First-principles data

hybrid DFT (HSE06) gives the H-adatom-decorated vanadium-on-Mo defect in unsupported monolayer MoTe$_2$ (2H phase) (remark: the same atoms are lower as another defect; such sites, shapes and spins missed their lab check) a d$_{min}$(H–Te) in charge state -1 of 1.68 Å, an elevation of the hydrogen atom above the sheet's outer plane of atoms with charge -1 of 1.36 Å, a net atomic charge of H from Bader analysis, charge state -1 of -0.21 e, a d$_{min}$(V–Te) in charge state -2 of 2.69 Å, a net atomic charge of V from Bader analysis, charge state -2 of 1.09 e and a d$_{min}$(H–Te) in charge state -2 of 1.69 Å.